Computed values

According to GAM, tetragonal H4NiRb2 [I4/mmm, tetragonal] has a shear modulus (Hill average) of 6.91 GPa, a Young's modulus (Hill average) of 17.86 GPa, an elastic constant C11 of 22.71 GPa, an elastic constant C12 of 10.20 GPa and an elastic constant C13 of 8.67 GPa.
According to HSE06, hexagonal C2PSnTa4 [P-6m2, hexagonal] has a calculated band gap of 0.00 eV.
At the HISS level, hexagonal AuC2CuV4 [P-6m2, hexagonal] shows a density of states within about 0.4 eV of the Fermi level of 0.488 states/eV per atom.
At the PBEsol level, the neutral point defect H(i) in monoclinic C5Nb2Ti3 [C2/m, monoclinic] (30-atom cell) shows a density of states within about 0.4 eV of the Fermi level of 0.292 states/eV per atom.
At the r²SCAN+SOC level, the (001) orthorhombic Ge2Ru2Sr surface [Fddd, orthorhombic] (9.7 Å film) shows a work function of 3.28 eV.
According to HSE06, the (010) orthorhombic BaFeO5Sr2 surface [Immm, orthorhombic] (5.8 Å film) has a largest spin moment on one atom of 3.190 μB.
At the PET-OMAD-S (machine-learned potential) level, the (001) surface of monoclinic GeO2 [P21/c] (9.6 Å film) shows a surface energy of 1.28 J/m².
According to r²SCAN, orthorhombic HfScTi5Zr [Amm2, orthorhombic] has a mean distance from Ti to its 12 nearest neighbours of 3.012 Å.
At the r²SCAN level, the (100) tetragonal Co8Fe surface [I4/mmm, tetragonal] (14.8 Å film) shows a magnetic moment of 1.90 μB per atom.
According to HSE12s, the neutral point defect v(Ir) (site 3 of 3) in tetragonal GaGe3Ir4Y2 [P-4m2, tetragonal] (30-atom cell) has a density of states within about 0.4 eV of the Fermi level of 0.381 states/eV per atom.
At the HSE06 level, BaAuIn2Ge [I4mm] shows a density of states within about 0.4 eV of the Fermi level of 0.285 states/eV per atom.
According to optB88-vdW, the point defect Fe(Ti) in tetragonal CTi2 [I41/amd, tetragonal] (1 in 16) (remark: doubtful: it includes the strain energy of another functional's geometry) has a substitution energy of 1.77 eV.